Computed values

At the PBEsol (partly with r²SCAN force constants) + T-matrix level, fluorine substituting for phosphorus (FP) in zinc blende boron phosphide [F-43m] (charge +1, 1 unpaired electron, F relaxed off the site) (remark: not checked against measurements; leaves out scattering by the defect's spin or reorientation; from a small supercell, whose images affect the defect strongly) shows a lowest phonon scattering resonance frequency (sharp or broad) from phase-shift analysis of 4.2 THz.
At the optB88-vdW//rev-vdW-DF2 level, Co(Me-amd)2 adsorbed on Si-terminated CoSi2(111) precovered with 6.1 Co per nm² (1.49 nm² cell, Me-amd: N,N'-dimethylacetamidinate) (remark: the same calculation in rev-vdW-DF2 missed its lab check on clean surfaces) shows a chemisorption or physisorption energy (negative if bound) of -4.14 eV.
At the rev-vdW-DF2 level, the band of the symmetric N-H stretch of weakly hydrogen-bonded NH2 bonded to two Hf (2 modes per cell) at the reacting site after the step N-H* + HfCl4 → N-HfCl3* + HCl on aminated monoclinic HfO2(001) with surface densities of 3.8 bridging NH2/nm² and 3.8 bridging OH/nm² (1.1 nm² cell) (remark: the product may have lower forms) shows an average length of the bonds undergoing the stretching vibration of 1.026 Å.
According to B3LYP-D4/C-PCM, H3PO4-mediated aqueous Si-O bond scission in SiH(CH3)2-OSiH3, modelling a silylated oxide or a low-k film (3 further explicit waters, etchant at 1 mol/L, direct path with no adduct) (remark: this method missed its lab check) has a Gibbs free energy at 25 °C of the upper point relative to the lower point (points taken from the ωB97M-V barrier) of 96.3 kJ/mol.
According to ωB97X-D3(BJ), an intermediate of the gas-phase ligand exchange Ru(acac)2(CO)2 + BH3 → RuH(acac)(CO)2 + BH2OC(CH3)(CHC(CH3)(O)) (singlet, with both the old and the new bonds; acac: acetylacetonate) has a Ru-O internuclear distance for the bond broken in going from reactants to products of 2.09 Å, a Ru-O Mayer bond order (bond broken by the reaction) of 0.35, a B-H internuclear distance for the bond broken in going from reactants to products of 1.34 Å, a B-H Mayer bond order (bond broken by the reaction) of 0.48, a Ru-H bond distance (bond that forms during the reaction) of 1.67 Å and a Mayer bond order of the Ru–H bond formed in the reaction of 0.47.
At the ωB97M-V/SMD//B3LYP-D4 level, the cleavage of the Si–O bond by H3PO4 in water for the Si(OH)2F-OSi(OH)3 cluster model of SiO2 (1 further explicit water, etchant at 1 mol/L, associative path) (remark: this method missed its lab check; the change with temperature is unreliable) shows a maximum Gibbs energy rise from the reactants or any minimum to a later transition state at 80 °C of 63.2 kJ/mol, a log10 of the Eyring rate constant per bond (s⁻¹) at 80 °C and 1 M etchant of 3.5, a maximum Gibbs energy rise from the reactants or any minimum to a later transition state at 160 °C of 80.9 kJ/mol and a log10 of the Eyring rate constant per bond (s⁻¹) at 160 °C and 1 M etchant of 3.2.
At the r²SCAN+rVV10 level, the reaction Ga-O-H* + SiH(NMe2)3 → Ga-O-SiH(NMe2)2* + HNMe2 (next cycle's ligand exchange; following O-H* + GaMe3 → O-GaMe2* + CH4 and then O-GaMe2* + H2O → O-GaMe(OH)* + CH4 and then O-GaMe(OH)* + H2O → O-Ga(OH)2* + CH4; the grafted Ga is bonded to one O and one OH of the surface) on (101) surface of α-cristobalite SiO2 with 4.9 Q³ silanols per nm² (1.63 nm² cell) (remark: this method missed its lab check on barriers; a barrierless path may exist; a higher saddle may lie on the way; a lower path may exist; the starting surface has a lower form) shows a barrier height ΔE‡ referenced to the adsorbed reactant state of 0.86 eV and a transition state energy ETS referenced to the non-interacting reactants of -0.44 eV.
At the r²SCAN+rVV10 level, one CH4 molecule in As2Se3 (amorphous) (at one cell's bottleneck, centred 1.76 Å from the nearest atom of the undisturbed glass, closest contact H to As 2.49 Å) (remark: a learned potential made the glass; one of the path's saddles is unconfirmed, so the barrier may be too low; a lower path may be missing) shows a hop length of 1.3 Å, a maximum net displacement of a glass atom in the jump over the barrier of 0.5 Å, a diffusion barrier of that individual hop from its less stable site, with coarser settings of 0.03 eV and a single-jump Ea from the more stable side (coarser settings) of 0.12 eV.
At the PBEsol ΔSCF on HSE06 geometries level, an N atom (bonded to 4 Ga at 1.91 to 2.00 Å; 2.3 Å from the defect's centre; 6.0 Å into the GaN from the interface at the N face (000-1) of GaN) at interstitial H (charge -1; 4.7 Å into the GaN from the interface at the N face (000-1) of GaN) in a stack of Si3N4/GaN system (polar GaN orientations) (remark: atoms' shifts narrowly missed their lab check; one small model of the interface) shows a ΔBE (N 1s, same atom, with defect minus without) of -0.57 eV, a ΔEB^initial(N 1s) vs. the same atom without the defect of -0.53 eV and a final-state (screening) contribution to the N 1s binding energy shift relative to the same atom in the defect-free structure of -0.04 eV.
At the r2SCAN level, a Ga atom (bonded to 4 O; 2.52 Å from the defect) at interstitial H (charge +1; as a hydroxyl; nearest metals Ga at 2.5 Å, Ga at 2.6 Å, Ga at 2.8 Å, Ga at 2.9 Å and In at 3.1 Å) in non-crystalline In-Ga oxide of metal composition In:Ga = 1:2 (remark: not checked against measurements; a learned potential made the glass; includes a lasting rearrangement of the glass; without the cell's charged background, about 0.2 eV higher per unit of positive charge; with the core hole its sign may differ) shows an initial-state contribution to the Ga 1s binding energy shift from the average over Ga atoms in the defect-free film of 0.12 eV and a Ga 1s BE shift (initial state only, same atom, defective minus pristine) of -0.03 eV.
According to G0W0@ωB97X-D3(BJ)//ωB97X-D3(BJ), gaseous ZnEt2(OH2) (name: aquadiethylzinc) has a vertical ionization energy from occupied level 1 (counted from the HOMO, degenerate levels as one) of 8.4 eV.
At the r²SCAN+rVV10 level, a shorted capacitor of polar (Pca21) ZrO2 (001) between Mo(110) electrodes (8 cation planes thick, bcc Mo strained to fit the film, abrupt single-domain model, polarization counted from cubic fluorite, with 1 O removed for each outermost cation at its top interface, polarized toward the top interface) (remark: the same calculation in HSE06 missed its lab check) shows an electron barrier height for polarization directed away from the interface of 1.29 eV, an n-type SBH (polarization into the interface) of 0.43 eV, an EF − EV at the interface that the polarisation points away from of 3.12 eV and a φBp at the interface where P points from the film into the electrode of 3.99 eV.
At the rev-vdW-DF2//r²SCAN+rVV10 level, the etch step HF(g) → F (on 1 Zn) + H (on 1 S), with the surface's Zn-S parted (HF splitting its H-F bond, starting over Zn and S) on bare zinc-blende ZnS(110) (1.22 nm² cell) (remark: not checked against measurements; the product is barely a minimum) shows an energy barrier for the back reaction of 0.01 eV.
At the HSE06 on r²SCAN geometries level, an O atom (bonded to 3 In and 1 Zn; 3.24 Å from the defect) at an O vacancy with one H 2.0 Å away (charge -1; as H on metal; the missing O was bonded to 3 In; the metals nearest to the vacant site are In at 1.7 Å, In at 1.7 Å, In at 2.2 Å, Ga at 3.6 Å and Ga at 3.6 Å) in amorphous In-Ga-Zn-O (In:Ga:Zn = 3:1:2) (remark: such values missed their lab check; a learned potential made the glass; metals trap two of the electrons, and in HSE06 such forms are almost never as stable as charge +1) shows a ¹⁷O NMR quadrupolar coupling parameter C_Q of 1.85 MHz.
According to r2SCAN, a hydrogen interstitial defect adjacent to a hydrogen interstitial defect (H_{i}–H_{i}) in cubic gallium antimonide (charge 0, C1 but nearly Cs symmetry, local vibrational mode: the 4th highest of 4, mainly a rattling of the whole H2 molecule) has a fractional contribution to the mode's kinetic energy from the defect's other hydrogen atom of 0.50, a proportion of the vibrational mode's kinetic energy carried by one atom of the defect's hydrogen pair of 0.49 and a vibration angle from a ⟨100⟩ direction for the other defect H atom of 25 °.
According to PBEsol ΔSCF on r²SCAN geometries, a cobalt interstitial defect (Co_{i}) in corundum (alumina) (charge -1, atom: Co with 3 O at 1.83 to 2.24 Å and 4 Al at 2.07 to 2.32 Å, part of the defect) (remark: such values missed their lab check, which had only other elements) has a ΔEB(Co 2p) relative to Co_Al (q = 0) of -6.76 eV.
At the B3LYP-D4/C-PCM with 12 explicit outer waters level, the water-solvated [Pt(C2H4NO2)(OH)(H2O)] complex (square planar, singlet, ligand bound by 1 amine N and 1 carboxyl O; ligand, in any protonation state: glycinate) shows a mean coordination bond length ⟨Pt–N(amine)⟩ of 2.024 Å, an avg. d(Pt–O_carboxyl) of 2.042 Å, a ⟨r(Pt–OOH)⟩ of 2.011 Å, a ⟨r(Pt–OH2)⟩ of 2.094 Å, a no. of H-bonds donated to outer H₂O of 4 and a count of accepted hydrogen bonds from outer-sphere water of 4.
At the RPBE//rev-vdW-DF2 level, H2O adsorbed on the Rh(111) surface with 1.9 preadsorbed Cp ligands per nm² (1.57 nm² cell) (remark: the same calculation in rev-vdW-DF2 missed its lab check on clean surfaces; the clean surface's cell may differ in width; it binds differently on the clean surface) shows a ΔΔE_ads vs. clean surface (positive = weaker binding) of -0.03 eV.
At the r2SCAN level, an O atom (bonded to 2 In and 2 Zn; 3.74 Å from the defect) at interstitial H (charge -1; as a hydroxyl; nearest metals In at 2.5 Å, In at 2.7 Å, In at 2.8 Å, In at 2.8 Å and In at 3.1 Å) in non-crystalline In-Zn oxide of metal composition In:Zn = 1:1 (remark: not checked against measurements; a learned potential made the glass; it may ionize in a larger cell; metals trap two of the electrons, and in HSE06 such forms are almost never as stable as charge +1; without the cell's charged background, about 0.2 eV higher per unit of positive charge; with the core hole its sign may differ) shows an initial-state contribution to the O 1s binding energy shift from the average over O atoms in the defect-free film of -0.48 eV and an O 1s BE shift (initial state only, same atom, defective minus pristine) of -0.19 eV.
According to HSE06, yttrium substituting for germanium adjacent to yttrium substituting for germanium (YGe–YGe) in alpha-quartz germanium dioxide (charge -1, spin 1/2, about C1 symmetry, nucleus: Ge with 5 O at 1.78 to 1.93 Å, 1.81 Å from the atom with the most spin) (remark: this charge is never the stable one; the isotropic part lacks core polarization) has an isotropic ⁷³Ge hyperfine constant of 23.7 MHz and an anisotropic ⁷³Ge hyperfine coupling constant b (A∥ = a + 2b) of 0.33 MHz.
According to LAK ΔSCF on r²SCAN geometries, an In atom (with a share of the trapped electrons; neighbours O at 2.11, 2.17, 2.40 and 2.42 Å; nearest metal Zn at 2.57 Å; 2.39 Å from the defect) at an O vacancy holding one H (charge -1; as H on metal; the missing O was bonded to 2 In and 2 Zn; nearest metals Zn at 1.7 Å, Zn at 1.9 Å, In at 2.4 Å, Zn at 2.5 Å and Ga at 3.2 Å) in amorphous In-Ga-Zn-O (In:Ga:Zn = 3:1:1) (remark: not checked against measurements; a learned potential made the glass; it may ionize in a larger cell; metals trap two of the electrons, and in HSE06 such forms are almost never as stable as charge +1; includes a lasting rearrangement of the glass; without the cell's charged background, about 0.2 eV higher per unit of positive charge) has an In 3d BE shift vs. mean In BE of the defect-free film of -0.57 eV.
At the r2SCAN level, one impact of a neutral 25 eV Ne atom on Cl-terminated Si(100)-(2×1) (one Cl per dimer atom) (incident along the normal, aimed at a point 0.1 Å from the highest Si atom, on a line that passes 0.75 Å from Cl 1.9 Å above the top and 0.10 Å from Si at the top, slab at 0 K, at the moment of the greatest force on the projectile) (remark: not checked against measurements; one trajectory, not a mean) shows a relative potential energy (reference: substrate at rest, projectile far from the surface) of 12.24 eV.
At the rev-vdW-DF2 on r²SCAN+rVV10 geometries level, the reaction B-O + HBr → B-Br + H-O of one molecule with one B-O bond in Si28B6P4O75 model of BPSG with three B and two P for every 14 Si (at one 1.35 Å bond picked for a low product, with the attacked B bonded to 3 O, and the leaving O to 1 B and 1 Si at an angle of 134° to the bond) (remark: not checked against measurements; the glass is a bond-switching model) shows a reactant complex energy with respect to the isolated molecule and the empty glass of 0.28 eV.
According to r2SCAN, diffusion of the pair of substitutional Zr and a vacancy on Al sites along the Σ5 (310)[001] symmetric tilt grain boundary in CsCl-type IrAl (remark: not checked against measurements) has a ΔE_seg (reference: same defect in bulk IrAl, negative = segregation favored) of -2.21 eV.